Q: What does PBEsol give for a neutral Ti vacancy (site 1 of 2) in Ti4HgPbC2 (space group P-6m2) (32-atom cell)?
A: The DOS within ~0.4 eV of E$_F$ is 0.529 states/eV per atom.

Q: What does LDA give for intermetallic ThPt$_3$ (space group P6$_3$/mmc)?
A: The DOS within ~0.4 eV of E$_F$ is 0.290 states/eV per atom.

Task: estimate the PBE result for Ru substituting for Ta (site 1 of 2) in TaNbC2 (space group P-6m2) (1 in 9).
Answer: DOS within ~0.4 eV of E$_F$ 0.424 states/eV per atom

Task: estimate the PBEsol result for PtTe2 (space group P-3m1).
Answer: DOS within ~0.4 eV of E$_F$ 0.380 states/eV per atom

Q: What does WC give for a Cu$_{\mathrm{Ni}}$ center (next to 7 Fe and 5 Ni) in intermetallic NiFe (space group Fmmm) (dopant: Cu, 25%)?
A: The DOS within ~0.4 eV of E$_F$ is 0.802 states/eV per atom, the spin polarization near the Fermi level is -46.68 %, the total spin moment m$_s$ of the cell is 12.19 μB and the highest spin magnetic moment among all atomic sites is 2.673 μB.

Q: What does PBEsol give for the titanium indium aluminum carbide Ti$_4$InAlC$_2$ (space group P$\bar{6}$m2) (ε$_{biaxial}$ = -1.5%, strain plane (0001))?
A: The DOS within ~0.4 eV of E$_F$ is 0.392 states/eV per atom.

Task: estimate the optB88-vdW result for a Ga$_{\mathrm{W}}$ center in WTaSe$_3$Te (space group P3m1) (1 out of 4).
Answer: DOS within ~0.4 eV of E$_F$ 0.549 states/eV per atom

Task: estimate the LDA result for the iron palladium silicide FePdSi$_4$ (space group R$\bar{3}$m).
Answer: DOS within ~0.4 eV of E$_F$ 0.370 states/eV per atom

Task: estimate the LDA result for hR6-CaSi$_2$.
Answer: DOS within ~0.4 eV of E$_F$ 0.198 states/eV per atom

Task: estimate the LDA result for an In$_{\mathrm{Ge}}$ center (next to 6 Se) in GeSSe (space group P$\bar{3}$m1) (dopant: In, 7.14%).
Answer: DOS within ~0.4 eV of E$_F$ 0.235 states/eV per atom

Q: What does optB88-vdW give for Mo3ReS8 (space group Imm2)?
A: The DOS within ~0.4 eV of E$_F$ is 0.240 states/eV per atom.

Task: estimate the LDA result for a neutral N interstitial in Ti2Ag (space group I4/mmm) (under +2% of biaxial strain in the (001) plane, 27-atom cell).
Answer: DOS within ~0.4 eV of E$_F$ 0.715 states/eV per atom

Q: What does PBEsol give for a Fe$_{\mathrm{Co}}$ center in cobalt hafnium silicide Co$_2$HfSi$_2$ (space group I4/mmm) (dopant: Fe, 25%)?
A: The DOS within ~0.4 eV of E$_F$ is 0.581 states/eV per atom.

Task: estimate the revPBE result for a V$_{\mathrm{In}}^{×}$ center (next to 6 Au, 1 Hf, 2 In and 3 Zr) in intermetallic HfZr$_3$Au$_6$In$_6$ (space group Fmm2) (32 atoms per supercell).
Answer: DOS within ~0.4 eV of E$_F$ 0.678 states/eV per atom

Q: What does BLYP give for a N$_{\mathrm{Ge}}$ center in Si$_4$GeC$_3$ (space group P$\bar{4}$3m) (1 out of 4)?
A: The DOS within ~0.4 eV of E$_F$ is 0.046 states/eV per atom.

Q: What does optB88-vdW give for Hf substituting for Ti in TiB (space group Pnma) (12.5% Hf)?
A: The DOS within ~0.4 eV of E$_F$ is 0.539 states/eV per atom.